Computed values

amorphous Si$_{2}$N$_{2}$O surface with NH$_{2}$, OH and NH densities of 1.7, 3.4 and 3.4 nm⁻², respectively, surface Si atom (bonded to O and 3 N, and to O of the adsorbate; 1.9 Å below the adsorbate-free surface's top heavy atom) beside intact adsorbed acetone, coverage 0.85 per nm² by r2SCAN+rVV10 (remark: one small patch, and a learned potential made the glass; the surface is metastable, as it has a lower form) => Si-O bond distance 1.66 Å, min. Si-N bond distance 1.81 Å, largest bond length d(Si–N) 2.09 Å, length of the Si-O bond to the adsorbed species 1.70 Å
interstitial O$_{2}$ in amorphous Ga-Zn-O (Ga:Zn = 5:1), charge 0, as a triplet O2 molecule, with O bonded to no metal, and O bonded to no metal by r2SCAN meta-GGA (remark: a learned potential made the glass) => oxygen–oxygen bond length 1.208 Å, largest harmonic vibrational wavenumber with only the defect atoms free to move 1548 cm^-1
alpha-quartz SiO$_{2}$, $\mathrm{Al_{Si}}$-$\mathrm{Ge_{Si}}$, net spin 1 μB at charge 0 and 0 μB at charge -1 by DD-r2SCAN (remark: such values missed their lab check) => E(q = 0, R$_{eq}$ of q = -1) − E(q = 0, R$_{eq}$ of q = 0) 1.48 eV, dimensionless Huang–Rhys coupling constant S for the defect relaxing in charge state 0 from its charge -1 geometry 33, ħΩ (charge 0, 0/-1 configuration coordinate) 38 meV, E(q = -1, R$_{eq}$ of q = 0) − E(q = -1, R$_{eq}$ of q = -1) 1.72 eV, dimensionless Huang–Rhys coupling constant S for the defect relaxing in charge state -1 from its charge 0 geometry 32, ħΩ (charge -1, 0/-1 configuration coordinate) 48 meV
HCHO* → HCO* + H* on Rh(111) with 2.5 Me-amd per nm², 1.57 nm² cell, Me-amd: N,N'-dimethylacetamidinate by rev-vdW-DF2 (remark: this method missed its lab check on clean surfaces' barriers; the clean surface's cell may differ in width) => change in apparent activation energy relative to the clean surface, both measured from the gas phase -0.11 eV
the reaction Al(acac)(CH3)* → Al(CH3)* + acac* on Pt(111), acac: acetylacetonate by harmonic transition-state theory on r2SCAN+rVV10//rev-vdW-DF2 (remark: the same calculation in rev-vdW-DF2 missed its lab check on barriers; DFT didn't follow the whole path) => log₁₀ of the forward rate constant k$_{f}$ (s⁻¹) at 200 °C -2.0, log₁₀ of the forward rate constant k$_{f}$ (s⁻¹) at 300 °C 0.7, log₁₀ of the forward rate constant k$_{f}$ (s⁻¹) at 400 °C 2.7, log₁₀(k_−1/s⁻¹), reverse step, per site with θ = 1 for each reacting adsorbate, T = 300 °C 10.9
germanium in place of an tantalum atom in amorphous Ta$_{75}$Si$_{25}$, mean over sites by r2SCAN meta-GGA (remark: a learned potential made the glass) => electrons lost by Ge according to Bader charge analysis -0.83 e, Ge Bader volume 17.6 Å3, local magnetic moment of Ge 0 μ_B, d$_{min}$(Ge–X), X = any neighbouring atom 2.50 Å
reaction Ru(dmpd)2* + O* → Ru(dmpd)* + CH3C(CH2)CHC(CH3)CH2O* on Ru(10-11), dmpd: 2,4-dimethylpentadienyl by RPBE//rev-vdW-DF2 (remark: the path may rise further; a lower path, on which other bonds change too, may exist; only an estimate, as no saddle converged) => E$_{act}$ vs. separately adsorbed reactants 0.88 eV
diffusion of the pair of substitutional Nb and a vacancy on Ni sites in bulk CsCl-type NiAl by RPBE (remark: not checked against measurements) => migration energy (E$_{m}$) 2.35 eV
In3AlAs4 [P-43m], Au on Al's site, an ordered alloy, with the pure elements as reservoirs by HSE06 hybrid DFT (remark: not checked against measurements) => defect formation enthalpy with the Fermi energy at midgap 2.80 eV, most stable charge state with the Fermi level at midgap -1 e, formation energy E$_{f}$ of the defect with charge -1 for a Fermi level at the top of the valence band 3.32 eV, formation energy E$_{f}$ of the defect with charge -2 for a Fermi level at the top of the valence band 4.11 eV
Ag(111) clean surface, reaction AlMe3 → AlMe2* + Me* (dissociative adsorption), 1.15 nm² cell by rev-vdW-DF2//r2SCAN+rVV10 (remark: r2SCAN+rVV10 missed its lab check on barriers) => forward reaction barrier from the adsorbed state 0.71 eV, transition state energy with respect to the isolated reactants 0.08 eV, backward reaction barrier 0.01 eV, energetic span of the reaction path (largest rise from any state to a later one) 0.71 eV
O$_{2}$ on clean tetragonal SrTiO$_{3}$(001) with an outermost SrO layer, coverage 0.83 per nm², intact by r2SCAN+rVV10 (remark: the real surface's reconstruction is left out) => deformation energy of the surface 0.02 eV, molecular deformation energy on adsorption 0.01 eV, interaction energy of adsorbate and substrate frozen in their adsorbed geometries -0.25 eV, E$_{c}$^nl contribution to E$_{ads}$ -0.10 eV, change in vibrational zero-point energy (ZPE) due to adsorption 0.01 eV, ω$_{max}$ of the adsorbate (harmonic) 1447 cm^-1
diffusion of the pair of substitutional C and a vacancy on Si sites along the (114)[1-10] symmetric tilt grain boundary in C11b WSi2 by RPBE (remark: not checked against measurements) => energy barrier to migration along [1$\bar{1}$0] 1.58 eV, energy barrier to migration along [22$\bar{1}$] 2.90 eV, excess migration barrier over bulk for the easiest direction -0.21 eV, migration barrier in the easiest direction minus the bulk's, plus the segregation energy -3.18 eV
bilayer of GaSe-type GaInSe2 (Se-Ga-In-Se from the bottom) on GaSe-type GaInSe2 (Se-In-Ga-Se from the bottom) midway between AbbA BaaB and AbbA CbbC stacking, sites lettered from the bottom, anions in capitals by optB86b-vdW (remark: not checked against measurements; sensitive to the choice of valence shells) => relative energy with respect to AbbA BaaB stacking 13.78 meV per unit cell, vertical separation between the closest atomic planes of neighboring layers 3.262 Å
amorphous In-Zn oxide (In:Zn = 5:1), O atom (of those within 4 Å) whose 1s level changes most at an O vacancy (charge 0) by LAK with a full core hole on r2SCAN geometries (remark: such values missed their lab check; a learned potential made the glass; most sites may ionize in a larger cell; some sites aren't minima in HSE06; some sites include a lasting rearrangement of the glass) => O K-edge absorption centroid shift relative to the same atom without the defect, averaged over 21 sites -0.02 eV, shift of the intensity-weighted mean energy of the oxygen K-edge absorption from the same atom's defect-free value, minimum over 21 sites -0.50 eV, ΔE$_{centroid}$ (O K-edge XAS, same atom with defect minus without, max over 21 sites) 0.42 eV, O K-edge NEXAFS centroid shift scatter (1σ, N = 21 sites) 0.26 eV, shift of the intensity-weighted mean energy of the oxygen K-edge absorption from the same atom's defect-free value, averaged across the 3 sites where the absorber is bound to 2 In and 2 Zn 0.02 eV, mean change in the first moment of the O K-edge absorption spectrum of each atom on introducing the defect, over the 4 O atoms bonded to 3 In 0.14 eV
Si(100)-(2×1), with one F on each dimer atom, one impact of a neutral 5 eV F atom, incident along the normal, on a line that passes 1.31 Å from Si 2.5 Å below the top and 0.63 Å from Si 3.9 Å below the top, slab at 0 K, depths below the host's highest atom, negative above it by r2SCAN molecular dynamics (remark: one trajectory, not a mean) => slab kinetic energy at 50.8 fs 0.28 eV, slab kinetic energy at 58.3 fs 0.19 eV, slab kinetic energy at 68.8 fs 0.36 eV, slab kinetic energy at 87.8 fs 2.30 eV, slab kinetic energy at 175.2 fs 3.83 eV, slab kinetic energy at 259.2 fs 3.36 eV
In-Ga-O in the amorphous phase (In:Ga at. ratio 1:5), O atom (neighbours Ga at 1.94 Å (which has 3 O), Ga at 1.94 Å (5 O), In at 2.12 Å (6 O); 3.54 Å from the defect) at an O vacancy (charge 0; the missing O was bonded to 3 Ga; nearest metals Ga at 1.9 Å, Ga at 2.2 Å, Ga at 2.4 Å, Ga at 2.6 Å and Ga at 3.9 Å) by r2SCAN with half a core hole (remark: such values missed their lab check; a learned potential made the glass) => shift in the O K-edge absorption threshold with respect to the same atom without the defect -0.32 eV, shift in the center of gravity of the O K-edge absorption relative to the same atom without the defect 0.01 eV
gaseous Zr(OH)2, name: dihydroxozirconium by G0W0@ωB97X-D3(BJ)//ωB97X-D3(BJ) (remark: not checked against measurements; a ground state's spin is unsure) => ionisation energy of occupied level 7, counted from the highest, degenerate levels grouped 29.2 eV, ionisation energy of occupied level 8, counted from the highest, degenerate levels grouped 29.9 eV, ionisation energy of occupied level 9, counted from the highest, degenerate levels grouped 35.9 eV, ionisation energy of occupied level 10, counted from the highest, degenerate levels grouped 37.1 eV
one N atom on free-standing monolayer h-BN with a 21.8° tilt boundary of pentagons and heptagons, with B-B bonds, the relaxed defect's two sides differ, and one is called the upper, at the transition state for passing through by r2SCAN+rVV10 (remark: bonds of the sheet break open; changing places with one of the sheet's atoms may be far easier) => highest harmonic wavenumber of the guest with the sheet frozen 1354 cm^-1, ω$_{harm}$ of the guest (2nd highest mode, fixed sheet) 740 cm^-1, 3rd highest normal-mode wavenumber of the guest with the substrate frozen, imaginary modes negative -193 cm^-1
Si$_{4}$O$_{5}$N$_{2}$ in non-crystalline form, reaction Si-N + HBr → Si-Br + H-N of one molecule with one Si-N bond, at one 1.62 Å bond picked for a low transition state, with the attacked Si bonded to 4 N, and the leaving N to 2 Si at an angle of 142° to the bond by rev-vdW-DF2 on r2SCAN+rVV10 geometries (remark: the same calculation in r2SCAN+rVV10 missed its lab check on reaction energies; a learned potential made the glass; the attacked bond doesn't fully break) => ΔE$_{r}$ with respect to the isolated gas molecule and the empty glass host (exothermic if < 0) -0.68 eV
gaseous LaHEt2, name: diethylhydridolanthanum by binary-encounter-Bethe (BEB) theory on G0W0 levels//ωB97X-D3(BJ) (remark: not checked against measurements) => peak value of the total electron ionisation cross-section Q$_{ion}$ 20.3 Å², incident electron energy at maximum ionization cross section 64 eV
Al-terminated Ni$_{2}$Al$_{3}$(10$\bar{1}$1) with adsorbed AlH$_{2}$(acac), acac: acetylacetonate by rev-vdW-DF2 (remark: a bond is so stretched that an adsorbate may be little more than its pieces) => nearest-neighbor distance from adsorbate Al to surface Al 2.77 Å, shortest C–Al bond length between adsorbate and surface 2.15 Å, shortest O–Al bond length between adsorbate and surface 1.84 Å, shortest H–Al bond length between adsorbate and surface 1.67 Å, d$_{max}$(C-C) within the adsorbate 1.52 Å, longest Al-O bond length in the adsorbate 1.93 Å
Ga-Zn-O in the amorphous phase (Ga:Zn at. ratio 1:5), Ga atom (bonded to 4 O; 3.85 Å from the defect) at interstitial H (charge +1; as a hydroxyl; nearest metals Zn at 2.4 Å, Zn at 2.4 Å, Zn at 2.5 Å, Zn at 2.5 Å and Zn at 2.7 Å) by HSE06 on r2SCAN geometries (remark: such values missed their lab check; a learned potential made the glass; the sign means little, as η is near 1) => quadrupole interaction constant C_Q of the ⁷¹Ga nucleus -12.9 MHz
Σ75 (7-51)[11-2] symmetric tilt grain boundary in rock-salt HfN by PBEsol + spin-orbit coupling + Landauer transport (remark: the same calculation in r2SCAN missed its lab check on pure metals' clean boundaries) => resistance-area product 1.23 fΩ m², mean reflection coefficient for electrons 58.0 %, Landauer conductance per unit area 0.4728 ×10¹⁵ S/m²
Zn$_{3}$MgSe$_{4}$ [P$\bar{4}$3m, cubic], point defect $\mathrm{Pd_{i}}$, an ordered alloy, with the pure elements as reservoirs by r2SCAN with HSE06 band edges (remark: a lower state may be missing; not checked against measurements) => defect formation enthalpy with the Fermi energy at midgap 1.38 eV, most stable charge state with the Fermi level at midgap 0.00 e